crystal & symmetry & theory & result \\
\hline
NiMnO3H & Cmc21, orthorhombic & r²SCAN+U & rms atomic displacement of nickel per Cartesian direction at 298 K 0.066 Å; rms atomic displacement of manganese per Cartesian direction at 298 K 0.065 Å; rms atomic displacement of oxygen per Cartesian direction at 298 K 0.075 Å; rms atomic displacement of hydrogen per Cartesian direction at 298 K 0.127 Å \\
strontium yttrium silver selenide (SrYAgSe3) & P21/m, monoclinic & r²SCAN+rVV10 & rms atomic displacement of silver per Cartesian direction at 298 K 0.130 Å; rms atomic displacement of strontium per Cartesian direction at 298 K 0.107 Å; rms atomic displacement of yttrium per Cartesian direction at 298 K 0.090 Å; rms atomic displacement of selenium per Cartesian direction at 298 K 0.098 Å \\
Sb2O5 (antimony(V) oxide) & C2/c, monoclinic & r2SCAN & rms atomic displacement of antimony per Cartesian direction at 298 K 0.055 Å; rms atomic displacement of oxygen per Cartesian direction at 298 K 0.075 Å \\
ZnSr2SbP & Cmc21, orthorhombic & r²SCAN+rVV10 & rms atomic displacement of strontium per Cartesian direction at 298 K 0.106 Å; rms atomic displacement of zinc per Cartesian direction at 298 K 0.114 Å; rms atomic displacement of antimony per Cartesian direction at 298 K 0.097 Å; rms atomic displacement of phosphorus per Cartesian direction at 298 K 0.096 Å \\
Eu3B2O6 & C2/c, monoclinic & r2SCAN & rms atomic displacement of europium per Cartesian direction at 298 K 0.085 Å; rms atomic displacement of boron per Cartesian direction at 298 K 0.085 Å; rms atomic displacement of oxygen per Cartesian direction at 298 K 0.101 Å \\
NiGaF6 & R-3 & r²SCAN+U & rms atomic displacement of nickel per Cartesian direction at 298 K 0.071 Å; rms atomic displacement of gallium per Cartesian direction at 298 K 0.073 Å; rms atomic displacement of fluorine per Cartesian direction at 298 K 0.098 Å \\
Fe2(SeO3)3 (ferric selenite) & P63/m, hexagonal & r²SCAN+U & rms atomic displacement of iron per Cartesian direction at 298 K 0.123 Å; rms atomic displacement of selenium per Cartesian direction at 298 K 0.116 Å; rms atomic displacement of oxygen per Cartesian direction at 298 K 0.137 Å \\
Mg2Ga2Se4S & P-3m1 & r²SCAN+rVV10 & rms atomic displacement of magnesium per Cartesian direction at 298 K 0.118 Å; rms atomic displacement of gallium per Cartesian direction at 298 K 0.105 Å; rms atomic displacement of selenium per Cartesian direction at 298 K 0.105 Å; rms atomic displacement of sulfur per Cartesian direction at 298 K 0.099 Å \\
ordered CuGa0.5Al0.5S2 & I-42m, tetragonal & r2SCAN & rms atomic displacement of copper per Cartesian direction at 298 K 0.117 Å; rms atomic displacement of gallium per Cartesian direction at 298 K 0.089 Å; rms atomic displacement of aluminum per Cartesian direction at 298 K 0.088 Å; rms atomic displacement of sulfur per Cartesian direction at 298 K 0.087 Å \\
BaBiBO4 (barium bismuth oxyborate) & P21/m, monoclinic & r2SCAN & rms atomic displacement of barium per Cartesian direction at 298 K 0.097 Å; rms atomic displacement of bismuth per Cartesian direction at 298 K 0.100 Å; rms atomic displacement of boron per Cartesian direction at 298 K 0.096 Å; rms atomic displacement of oxygen per Cartesian direction at 298 K 0.106 Å \\
Ti4O7 & P1 & r²SCAN+U & rms atomic displacement of titanium per Cartesian direction at 298 K 0.066 Å; rms atomic displacement of oxygen per Cartesian direction at 298 K 0.075 Å \\
YNiIn2 intermetallic & Cmcm, orthorhombic & r2SCAN & rms atomic displacement of yttrium per Cartesian direction at 298 K 0.088 Å; rms atomic displacement of nickel per Cartesian direction at 298 K 0.090 Å; rms atomic displacement of indium per Cartesian direction at 298 K 0.085 Å \\
titanium tin oxide (TiSnO4) & Cm, monoclinic & r2SCAN & rms atomic displacement of titanium per Cartesian direction at 298 K 0.068 Å; rms atomic displacement of tin per Cartesian direction at 298 K 0.057 Å; rms atomic displacement of oxygen per Cartesian direction at 298 K 0.073 Å \\
lizardite-2H1 (Mg3Si2O9H4) & - & r²SCAN+rVV10 & rms atomic displacement of magnesium per Cartesian direction at 298 K 0.081 Å; rms atomic displacement of hydrogen per Cartesian direction at 298 K 0.165 Å; rms atomic displacement of silicon per Cartesian direction at 298 K 0.068 Å; rms atomic displacement of oxygen per Cartesian direction at 298 K 0.085 Å \\
magnesium molybdenum oxide (Mg3MoO6) & R3, rhombohedral & r2SCAN & rms atomic displacement of magnesium per Cartesian direction at 298 K 0.075 Å; rms atomic displacement of molybdenum per Cartesian direction at 298 K 0.058 Å; rms atomic displacement of oxygen per Cartesian direction at 298 K 0.074 Å \\
strontium niobium nitride (Sr5NbN5) & Pbcm, orthorhombic & r2SCAN & rms atomic displacement of strontium per Cartesian direction at 298 K 0.089 Å; rms atomic displacement of niobium per Cartesian direction at 298 K 0.067 Å; rms atomic displacement of nitrogen per Cartesian direction at 298 K 0.099 Å \\
rubidium neodymium selenide (RbNdSe2) & R-3m, rhombohedral & r²SCAN+rVV10 & rms atomic displacement of rubidium per Cartesian direction at 298 K 0.130 Å; rms atomic displacement of neodymium per Cartesian direction at 298 K 0.096 Å; rms atomic displacement of selenium per Cartesian direction at 298 K 0.100 Å \\
CuHg2InS4 & Pmn21 & r2SCAN & rms atomic displacement of copper per Cartesian direction at 298 K 0.138 Å; rms atomic displacement of mercury per Cartesian direction at 298 K 0.160 Å; rms atomic displacement of indium per Cartesian direction at 298 K 0.116 Å; rms atomic displacement of sulfur per Cartesian direction at 298 K 0.116 Å \\
Li2BF5 & I41/amd, tetragonal & r2SCAN & rms atomic displacement of lithium per Cartesian direction at 298 K 0.130 Å; rms atomic displacement of boron per Cartesian direction at 298 K 0.103 Å; rms atomic displacement of fluorine per Cartesian direction at 298 K 0.147 Å \\
Mg2Al2Te2S3 & P-3m1 & r²SCAN+rVV10 & rms atomic displacement of magnesium per Cartesian direction at 298 K 0.119 Å; rms atomic displacement of aluminum per Cartesian direction at 298 K 0.104 Å; rms atomic displacement of tellurium per Cartesian direction at 298 K 0.101 Å; rms atomic displacement of sulfur per Cartesian direction at 298 K 0.106 Å \\
CuMg(SeO3)2 & C2/m & r2SCAN & rms atomic displacement of copper per Cartesian direction at 298 K 0.094 Å; rms atomic displacement of magnesium per Cartesian direction at 298 K 0.098 Å; rms atomic displacement of selenium per Cartesian direction at 298 K 0.092 Å; rms atomic displacement of oxygen per Cartesian direction at 298 K 0.107 Å \\
rubidium cadmium gold sulfide (RbCdAuS2) & Pcca, orthorhombic & r²SCAN+rVV10 & rms atomic displacement of rubidium per Cartesian direction at 298 K 0.177 Å; rms atomic displacement of cadmium per Cartesian direction at 298 K 0.161 Å; rms atomic displacement of gold per Cartesian direction at 298 K 0.155 Å; rms atomic displacement of sulfur per Cartesian direction at 298 K 0.151 Å \\
ZrSe2 (zirconium diselenide) & R-3m, rhombohedral & r²SCAN+rVV10 & rms atomic displacement of zirconium per Cartesian direction at 298 K 0.110 Å; rms atomic displacement of selenium per Cartesian direction at 298 K 0.102 Å \\
lanthanum iron oxide (La3FeO6) & Cmc21, orthorhombic & r²SCAN+U & rms atomic displacement of lanthanum per Cartesian direction at 298 K 0.073 Å; rms atomic displacement of iron per Cartesian direction at 298 K 0.074 Å; rms atomic displacement of oxygen per Cartesian direction at 298 K 0.090 Å \\